Simulation summary

## double perovskite barium lutetium tantalate
DD-r2SCANH with spin-orbit coupling results
computed E_gap: 5.89 eV